DFT results

compound  symmetry  functional  result
triclinic BaTmCo<sub>4</sub>O<sub>7</sub>  P1  r2SCAN+U  total moment (4f moments not included) 0.00 μB per formula unit
orthorhombic KTl<sub>2</sub>Sb  Cmcm  r2SCAN+rVV10  electric field gradient V<sub>zz</sub> at K -1.82 ×10²¹ V/m²; potassium electric field gradient (EFG) asymmetry parameter 0.93; magnitude of the K quadrupole coupling constant 2.66 MHz; highest nuclear quadrupole resonance frequency of potassium 1.51 MHz; electric field gradient V<sub>zz</sub> at Tl 5.75 ×10²¹ V/m²; thallium electric field gradient (EFG) asymmetry parameter 0.74